MgTiCu4 (space group F-43m), Zr substituting for Ti, 1 in 4 by DFT-PBEsol → density of states N(E) averaged over approximately EF ± 0.4 eV 0.635 states/eV per atom
V2Ir9Zn (space group #123), Cu_Zn, 1/4 substitution by DFT-HSE06 → density of states N(E) averaged over approximately EF ± 0.4 eV 0.533 states/eV per atom
V6CoPd (space group #200) by DFT-r2SCAN → density of states N(E) averaged over approximately EF ± 0.4 eV 1.196 states/eV per atom, mixing enthalpy with respect to Pm-3n V3Co and Pm-3n V3Pd 17.16 meV/atom
TaPtSi (space group #62) by DFT (LDA) → density of states N(E) averaged over approximately EF ± 0.4 eV 0.517 states/eV per atom